r²SCAN gives the (001) surface of Sc9Ni5Ge8 [Immm] (no spin) an E_surf of 1.69 J/m^2.
LDA predicts that the (101) facet of Bi3In5 [I4/mcm, No. 140] has an E_surf of 0.47 J/m^2.